Computed values

a-In-Zn-O (cation ratio In:Zn = 2:1), O atom (bonded to 4 In at 2.07 to 2.33 Å), non-defective cell, melt-quench realization 6
functional: DFT-r2SCAN
remark: such values missed their lab check; a learned potential made the glass
quadrupole coupling C_Q of ¹⁷O: -2.65 MHz
field-gradient asymmetry η: 0.59

a-In-Zn-O (cation ratio In:Zn = 1:2), O atom (bonded to 2 In and 2 Zn; 3.33 Å from the defect) at interstitial H (charge -1; as H on metal; nearest metals Zn at 1.6 Å, Zn at 1.9 Å, In at 2.2 Å, Zn at 3.0 Å and In at 3.4 Å)
functional: HSE06 on r2SCAN geometries
remark: such values missed their lab check; a learned potential made the glass; usually not the lowest form at this charge
quadrupole coupling C_Q of ¹⁷O: 2.61 MHz

a-InGaZnO4 at a low density of 5.24 g/cm³, O atom (bonded to 3 In and 1 Ga; 3.41 Å from the defect) at an O vacancy with one H 3.9 Å away (charge -1; as H on metal; the missing O was bonded to 2 In and 1 Ga; the metals nearest to the vacant site are In at 1.6 Å, In at 2.0 Å, In at 2.9 Å, In at 3.5 Å and Ga at 3.5 Å)
functional: DFT-r2SCAN
remark: such values missed their lab check; a learned potential made the glass; metals trap two of the electrons, and in HSE06 such forms are almost never as stable as charge +1
quadrupole coupling C_Q of ¹⁷O: -3.24 MHz
field-gradient asymmetry η: 0.81

a-In-Ga-O (cation ratio In:Ga = 1:5), O atom (bonded to 1 In and 2 Ga at 1.86 to 2.20 Å) (the lower in coupling of 2 such), non-defective cell, melt-quench realization 8
functional: DFT-r2SCAN
remark: such values missed their lab check; a learned potential made the glass
quadrupole coupling C_Q of ¹⁷O: 3.43 MHz
field-gradient asymmetry η: 0.32

amorphous In-Ga-Zn oxide (In:Ga:Zn = 3:2:1), O atom (bonded to 4 In; 3.46 Å from the defect) at interstitial H (charge +1; as a hydroxyl; nearest metals In at 2.6 Å, In at 2.7 Å, In at 2.7 Å, Ga at 2.8 Å and In at 3.0 Å)
functional: LAK on r2SCAN geometries
remark: such values missed their lab check; a learned potential made the glass
quadrupole coupling C_Q of ¹⁷O: 2.68 MHz

non-crystalline In–Ga–Zn oxide with [In]:[Ga]:[Zn] = 2:1:3, O atom (bonded to 1 In and 3 Zn; 3.41 Å from the defect) at an O vacancy (charge +2; the missing O was bonded to 2 In and 1 Zn; nearest metals Zn at 2.1 Å, In at 2.4 Å, In at 2.8 Å, Zn at 3.1 Å and Zn at 3.1 Å)
functional: LAK on r2SCAN geometries
remark: such values missed their lab check; a learned potential made the glass; includes a lasting rearrangement of the glass
quadrupole coupling C_Q of ¹⁷O: 3.37 MHz

amorphous In-Ga oxide (In:Ga = 2:1), O atom (bonded to 2 In and 2 Ga; 2.91 Å from the defect) at an O vacancy holding one H (charge -1; as H on metal; the missing O was bonded to 1 In and 2 Ga; nearest metals Ga at 1.7 Å, Ga at 1.9 Å, In at 1.9 Å, In at 3.2 Å and In at 3.3 Å)
functional: LAK on r2SCAN geometries
remark: such values missed their lab check; a learned potential made the glass; it may ionize in a larger cell; metals trap two of the electrons, and in HSE06 such forms are almost never as stable as charge +1
quadrupole coupling C_Q of ¹⁷O: 1.78 MHz

non-crystalline In–Ga–Zn oxide with [In]:[Ga]:[Zn] = 1:3:6, O atom (of a hydroxyl; neighbours Zn at 1.94 Å (which has 5 O), In at 2.19 Å (4 O), Ga at 2.32 Å (5 O); H at 0.988 Å; 0.99 Å from the defect) at interstitial H (charge -1; as a hydroxyl; nearest metals Zn at 2.4 Å, Zn at 2.4 Å, Ga at 2.6 Å, In at 2.7 Å and Ga at 3.0 Å)
functional: LAK on r2SCAN geometries
remark: such values missed their lab check; a learned potential made the glass; metals trap two of the electrons, and in HSE06 such forms are almost never as stable as charge +1; includes a lasting rearrangement of the glass
quadrupole coupling C_Q of ¹⁷O: -5.27 MHz
field-gradient asymmetry η: 0.12